Computed values

* Al4RhSrSi2 (P4/mmm), Tl replacing Al, 1-in-16 replacement: r2SCAN meta-GGA substitution energy E_sub 1.70 eV
* WTi3Si8 (C222), Ge replacing Si (next to 9 Si, 4 Ti and 1 W), 1-in-16 replacement: GGA-PBEsol substitution energy E_sub 0.45 eV
* AlAg3La (I4mm), In replacing Al, 1-in-5 replacement: MACE-MPA-0 (machine-learned potential) substitution energy E_sub 0.24 eV
* InCu4La (F-43m), Sr replacing La, 1-in-4 replacement: PET-OMat-S+D3(BJ) (machine-learned potential) substitution energy E_sub 0.59 eV